Simulation summary

[Cu(H2O)6]³⁺ dissolved in water, octahedral, S = 1
functional: ωB97M-V/SMD//B3LYP-D4 with no outer waters
Cu charge in Knizia's intrinsic atomic orbital scheme: 1.80 e
mean IAO charge of the aqua ligands: 0.20 e
IAO partial charge of the most positively charged hydrogen atom: 0.460 e
spin population on Cu: 1.12

SiC in P63mc, 4H polytype, in tension along [0001], other stresses relaxed
functional: RPBE
σ_true (tension, ε = 15%): 43.0 GPa
σ_true (tension, ε = 16.2%): 42.5 GPa
σ_true (tension, ε = 17.5%): 41.2 GPa

interstitial H atom near the interface of a HfO2 layer on Si(001), 2.2 Å into the amorphous HfO2 from interface 1, the upper (001) face of Si against HfO2, bonded to 1 O at charge +1, bonded to 1 Hf + 1 Si at charge -1, Fermi level at the VBM of Si, against H2 molecules
functional: DFT (r2SCAN)
remark: one site in one model; its depth differs with its charge; not checked against measurements
E_form(q = -1): 1.42 eV

Cu in Fm-3m, #225, atomic H_ads on the (111) face, H adsorbed at a mid-terrace hcp site, coordinated to 3 terrace Cu atoms, on unreconstructed stepped (557) with 12.4 Å terraces and close-packed, square-microfacet A steps, one H every 7.6 Å along the step direction
functional: r2SCAN+rVV10 on rescaled PBEsol geometries
remark: not checked against measurements
ΔE vs. lowest-energy terrace site: 0.03 eV

amorphous gallium zinc oxide with an atomic Ga:Zn ratio of 1:1, Ga atom (neighbours O at 1.85, 1.85, 1.86 and 1.88 Å; nearest metal Zn at 3.01 Å; 3.12 Å from the defect) at interstitial H (charge 0; as H on metal; nearest metals Zn at 1.7 Å, Zn at 1.9 Å, Ga at 3.1 Å, Zn at 3.4 Å and Ga at 3.6 Å)
functional: DFT (r2SCAN)
remark: a learned potential made the glass; the structure isn't a minimum in HSE06; this form is never the stable one in HSE06
s-channel spin population in the atom's projector augmented-wave sphere: -0.002 electrons
atomic p spin population (PAW sphere): -0.003 electrons
spin-up minus spin-down d occupation in the atom's PAW sphere: 0.001 electrons

pair of neutral Co and Ag atoms in vacuum, energies in the center-of-mass system, classical scattering by the repulsive branch of the lowest state identified
functional: scalar-relativistic r2SCAN
remark: not checked against measurements
momentum transfer cross-section σ_mt at a collision energy of 100 eV: 4.11 Å²
momentum transfer cross-section σ_mt at a collision energy of 300 eV: 2.55 Å²
momentum transfer cross-section σ_mt at a collision energy of 1000 eV: 1.40 Å²
momentum transfer cross-section σ_mt at a collision energy of 3000 eV: 0.765 Å²

amorphous indium gallium oxide with an atomic In:Ga ratio of 1:2, Ga atom (bonded to 4 O; 3.92 Å from the defect) at interstitial H (charge -1; as H on metal; nearest metals In at 1.8 Å, In at 2.0 Å, Ga at 2.8 Å, In at 3.0 Å and In at 3.6 Å)
functional: LAK on r2SCAN geometries
remark: such values missed their lab check; a learned potential made the glass; usually not the lowest form at this charge; includes a lasting rearrangement of the glass
C_Q (e²qQ/h) of ⁷¹Ga: -9.6 MHz

the gas-phase dissociative electron attachment e⁻ + LuF3 → LuF2⁻ + F
functional: B2GP-PLYP-D3(BJ)//ωB97X-D3(BJ)
remark: not checked against measurements
0 K thermochemical threshold energy: 5.05 eV